First-principles data

formula  system  method  remark  result
K–Ge pair (neutral atoms, isolated)  lowest-lying state found, measured from the free-atom dissociation limit  scalar-relativistic LDA  not checked against measurements  two-body interaction energy at 0.5 Å separation 1148.4 eV; two-body interaction energy at 0.6 Å separation 620.5 eV; two-body interaction energy at 0.7 Å separation 366.1 eV; two-body interaction energy at 0.8 Å separation 232.3 eV; two-body interaction energy at 0.9 Å separation 153.3 eV; two-body interaction energy at 1 Å separation 102.1 eV
Lu–W pair (neutral atoms, isolated)  lowest-lying state found, measured from the free-atom dissociation limit  scalar-relativistic PBE0  not checked against measurements  two-body interaction energy at 0.4 Å separation 9982.6 eV; two-body interaction energy at 0.45 Å separation 6948.5 eV; two-body interaction energy at 0.5 Å separation 4897.0 eV; two-body interaction energy at 0.6 Å separation 2497.4 eV; two-body interaction energy at 0.7 Å separation 1332.4 eV; two-body interaction energy at 0.8 Å separation 749.8 eV
Ti–Co pair (neutral atoms, isolated)  lowest-lying state found, measured from the free-atom dissociation limit  scalar-relativistic MP2  not checked against measurements  two-body interaction energy at 0.25 Å separation 6708.9 eV; two-body interaction energy at 0.3 Å separation 4292.5 eV; two-body interaction energy at 0.35 Å separation 2888.5 eV; two-body interaction energy at 0.4 Å separation 2038.5 eV; two-body interaction energy at 0.45 Å separation 1486.2 eV; two-body interaction energy at 0.5 Å separation 1065.2 eV
an isolated pair of neutral Sn and Ta atoms  lowest electronic state found, relative to the separate atoms  scalar-relativistic r2SCAN  not checked against measurements; lacks spin-orbit coupling, which matters here  two-body interaction energy at 1.8 Å separation 8.155 eV; two-body interaction energy at 2 Å separation 1.778 eV; two-body interaction energy at 2.2 Å separation -1.010 eV; two-body interaction energy at 2.4 Å separation -2.187 eV
Ni–La pair (neutral atoms, isolated)  lowest-lying state found, measured from the free-atom dissociation limit  scalar-relativistic LDA  not checked against measurements  two-body interaction energy at 1.3 Å separation 25.82 eV; two-body interaction energy at 1.4 Å separation 13.23 eV; two-body interaction energy at 1.5 Å separation 5.395 eV; two-body interaction energy at 1.6 Å separation 0.599 eV; two-body interaction energy at 1.8 Å separation -3.967 eV; two-body interaction energy at 2 Å separation -5.402 eV
an isolated pair of neutral As and Pb atoms  lowest electronic state found, relative to the separate atoms  scalar-relativistic r2SCAN  not checked against measurements  two-body interaction energy at 0.8 Å separation 604.2 eV; two-body interaction energy at 0.9 Å separation 370.8 eV; two-body interaction energy at 1 Å separation 229.6 eV
an isolated pair of neutral He and Sn atoms  lowest electronic state found, relative to the separate atoms  scalar-relativistic PBE0  not checked against measurements  two-body interaction energy at 0.1 Å separation 6728.7 eV; two-body interaction energy at 0.125 Å separation 4644.6 eV; two-body interaction energy at 0.15 Å separation 3382.9 eV; two-body interaction energy at 0.2 Å separation 2013.4 eV; two-body interaction energy at 0.25 Å separation 1305.5 eV; two-body interaction energy at 0.3 Å separation 877.0 eV
Te–Hf pair (neutral atoms, isolated)  lowest-lying state found, measured from the free-atom dissociation limit  scalar-relativistic PBE0  not checked against measurements; lacks spin-orbit coupling, which matters here  two-body interaction energy at 1.8 Å separation 8.249 eV; two-body interaction energy at 2 Å separation 0.426 eV; two-body interaction energy at 2.2 Å separation -3.024 eV; two-body interaction energy at 2.4 Å separation -4.211 eV
Cr–Ba pair (neutral atoms, isolated)  lowest-lying state found, measured from the free-atom dissociation limit  scalar-relativistic MP2  not checked against measurements; far from CCSD(T), as second order isn't enough  two-body interaction energy at 1.5 Å separation 17.23 eV; two-body interaction energy at 1.6 Å separation 10.89 eV
Be–Hf pair (neutral atoms, isolated)  lowest-lying state found, measured from the free-atom dissociation limit  scalar-relativistic LDA  not checked against measurements; lacks spin-orbit coupling, which matters here  two-body interaction energy at 1.3 Å separation 8.266 eV; two-body interaction energy at 1.4 Å separation 5.316 eV; two-body interaction energy at 1.5 Å separation 3.414 eV; two-body interaction energy at 1.6 Å separation 2.120 eV; two-body interaction energy at 1.8 Å separation 0.584 eV; two-body interaction energy at 2 Å separation -0.698 eV
Zn–Xe pair (neutral atoms, isolated)  lowest-lying state found, measured from the free-atom dissociation limit  scalar-relativistic Hartree-Fock  not checked against measurements  two-body interaction energy at 2.2 Å separation 3.532 eV; two-body interaction energy at 2.4 Å separation 2.226 eV; two-body interaction energy at 2.6 Å separation 1.438 eV; two-body interaction energy at 2.8 Å separation 0.940 eV; two-body interaction energy at 3 Å separation 0.614 eV; two-body interaction energy at 3.25 Å separation 0.359 eV
P–Sc pair (neutral atoms, isolated)  lowest-lying state found, measured from the free-atom dissociation limit  scalar-relativistic LDA  not checked against measurements  two-body interaction energy at 0.15 Å separation 10939.2 eV; two-body interaction energy at 0.2 Å separation 6263.7 eV; two-body interaction energy at 0.25 Å separation 3975.6 eV; two-body interaction energy at 0.3 Å separation 2730.5 eV; two-body interaction energy at 0.35 Å separation 1874.7 eV; two-body interaction energy at 0.4 Å separation 1318.1 eV
Si–Y pair (neutral atoms, isolated)  lowest-lying state found, measured from the free-atom dissociation limit  scalar-relativistic ωB97M-V  not checked against measurements  two-body interaction energy at 0.5 Å separation 1102.8 eV; two-body interaction energy at 0.6 Å separation 618.7 eV; two-body interaction energy at 0.7 Å separation 377.5 eV; two-body interaction energy at 0.8 Å separation 247.6 eV; two-body interaction energy at 0.9 Å separation 168.1 eV; two-body interaction energy at 1 Å separation 113.3 eV
isolated neutral Xe–Xe atom pair  lowest-lying state found, measured from the free-atom dissociation limit  scalar-relativistic r2SCAN  this method missed its lab check on noble gases' repulsion below 80 eV  two-body interaction energy at 0.8 Å separation 826.2 eV; two-body interaction energy at 0.9 Å separation 539.1 eV; two-body interaction energy at 1 Å separation 359.0 eV; two-body interaction energy at 1.1 Å separation 247.0 eV; two-body interaction energy at 1.2 Å separation 175.1 eV; two-body interaction energy at 1.3 Å separation 126.9 eV
Sc–Bi pair (neutral atoms, isolated)  lowest-lying state found, measured from the free-atom dissociation limit  scalar-relativistic r2SCAN  not checked against measurements; lacks spin-orbit coupling, which matters here  two-body interaction energy at 1.1 Å separation 136.0 eV; two-body interaction energy at 1.2 Å separation 92.89 eV; two-body interaction energy at 1.3 Å separation 63.58 eV; two-body interaction energy at 1.4 Å separation 42.99 eV; two-body interaction energy at 1.5 Å separation 29.07 eV; two-body interaction energy at 1.6 Å separation 19.66 eV
an isolated pair of neutral Pd and Ag atoms  lowest electronic state found, relative to the separate atoms  scalar-relativistic ωB97M-V  not checked against measurements  two-body interaction energy at 0.8 Å separation 586.5 eV; two-body interaction energy at 0.9 Å separation 357.8 eV; two-body interaction energy at 1 Å separation 228.7 eV; two-body interaction energy at 1.1 Å separation 148.3 eV; two-body interaction energy at 1.2 Å separation 97.30 eV; two-body interaction energy at 1.3 Å separation 63.26 eV
Ni–Hg pair (neutral atoms, isolated)  lowest-lying state found, measured from the free-atom dissociation limit  scalar-relativistic ωB97M-V  not checked against measurements  two-body interaction energy at 0.8 Å separation 465.0 eV; two-body interaction energy at 0.9 Å separation 284.5 eV; two-body interaction energy at 1 Å separation 179.3 eV; two-body interaction energy at 1.1 Å separation 115.2 eV; two-body interaction energy at 1.2 Å separation 74.66 eV; two-body interaction energy at 1.3 Å separation 48.30 eV
Ne–Hg pair (neutral atoms, isolated)  lowest-lying state found, measured from the free-atom dissociation limit  scalar-relativistic r2SCAN  not checked against measurements  two-body interaction energy at 1.2 Å separation 44.05 eV; two-body interaction energy at 1.3 Å separation 28.80 eV; two-body interaction energy at 1.4 Å separation 18.98 eV; two-body interaction energy at 1.5 Å separation 12.63 eV; two-body interaction energy at 1.6 Å separation 8.481 eV; two-body interaction energy at 1.8 Å separation 3.929 eV
V–Pb pair (neutral atoms, isolated)  lowest-lying state found, measured from the free-atom dissociation limit  scalar-relativistic PBE0  not checked against measurements; lacks spin-orbit coupling, which matters here  two-body interaction energy at 1.6 Å separation 16.50 eV; two-body interaction energy at 1.8 Å separation 6.645 eV; two-body interaction energy at 2 Å separation 1.998 eV; two-body interaction energy at 2.2 Å separation 0.009 eV; two-body interaction energy at 2.4 Å separation -1.085 eV
Sb–Pt pair (neutral atoms, isolated)  lowest-lying state found, measured from the free-atom dissociation limit  scalar-relativistic PBE0  not checked against measurements; lacks spin-orbit coupling, which matters here  two-body interaction energy at 2 Å separation -0.863 eV; two-body interaction energy at 2.2 Å separation -2.730 eV
As–Sr pair (neutral atoms, isolated)  lowest-lying state found, measured from the free-atom dissociation limit  scalar-relativistic Hartree-Fock  not checked against measurements  two-body interaction energy at 0.3 Å separation 8059.5 eV; two-body interaction energy at 0.35 Å separation 5448.2 eV; two-body interaction energy at 0.4 Å separation 3789.3 eV; two-body interaction energy at 0.45 Å separation 2705.2 eV; two-body interaction energy at 0.5 Å separation 2000.8 eV; two-body interaction energy at 0.6 Å separation 1110.2 eV
Mg–As pair (neutral atoms, isolated)  lowest-lying state found, measured from the free-atom dissociation limit  scalar-relativistic ωB97M-V  not checked against measurements  two-body interaction energy at 1.8 Å separation 3.050 eV; two-body interaction energy at 2 Å separation 0.916 eV; two-body interaction energy at 2.2 Å separation 0.062 eV; two-body interaction energy at 2.4 Å separation -0.303 eV
an isolated pair of neutral S and Ni atoms  lowest electronic state found, relative to the separate atoms  scalar-relativistic MP2  not checked against measurements  two-body interaction energy at 1.2 Å separation 17.77 eV; two-body interaction energy at 1.3 Å separation 9.421 eV; two-body interaction energy at 1.4 Å separation 4.075 eV; two-body interaction energy at 1.5 Å separation 0.962 eV; two-body interaction energy at 1.6 Å separation -0.544 eV
Ca–Re pair (neutral atoms, isolated)  lowest-lying state found, measured from the free-atom dissociation limit  scalar-relativistic r2SCAN  not checked against measurements  two-body interaction energy at 0.7 Å separation 632.5 eV; two-body interaction energy at 0.8 Å separation 373.1 eV; two-body interaction energy at 0.9 Å separation 224.9 eV